[RPBE-D3//r²SCAN+rVV10] O3 adsorbed on bare tetragonal SrTiO3(001) with SrO termination, 0.83 intact molecules per nm² (remark: the real surface's reconstruction is left out; at best metastable, as a reacted form is lower in r2SCAN+rVV10): adsorption energy (negative if bound) = -1.20 eV